Computed values

r2SCAN run on monoclinic FeAs₄ (iron arsenide) [#12], at 600 K finished: lattice thermal conductivity = 12 W/(m K), isotopically pure lattice thermal conductivity = 12 W/(m K), lattice thermal conductivity in 100 nm grains = 7.8 W/(m K), lattice thermal diffusivity = 5.2 mm²/s, isochoric heat capacity = 2.24 MJ/(m³ K), heat capacity weighted anharmonic linewidth percent of frequency = 0.74
r2SCAN+U run on monoclinic Li₂CrF₆ (lithium chromium fluoride) [#14], at 300 K finished: lattice thermal conductivity = 2.7 W/(m K), isotopically pure lattice thermal conductivity = 2.7 W/(m K), lattice thermal conductivity in 100 nm grains = 2.5 W/(m K), lattice thermal diffusivity = 0.84 mm²/s, isochoric heat capacity = 3.25 MJ/(m³ K), heat capacity weighted anharmonic linewidth percent of frequency = 6.2
r2SCAN run on monoclinic CaGa₄O₇ (calcium gallium oxide) [#15], at 600 K finished: lattice thermal conductivity = 3.7 W/(m K), isotopically pure lattice thermal conductivity = 3.7 W/(m K), lattice thermal conductivity in 100 nm grains = 3.0 W/(m K), lattice thermal diffusivity = 1.3 mm²/s, isochoric heat capacity = 2.81 MJ/(m³ K), heat capacity weighted anharmonic linewidth percent of frequency = 3.1
r2SCAN+rVV10 run on rhombohedral RbLuSe₂ (rubidium lutetium selenide) [#166], at 300 K finished: lattice thermal conductivity (a) = 4.0 W/(m K), lattice thermal conductivity (b) = 4.0 W/(m K), lattice thermal conductivity (c) = 2.4 W/(m K)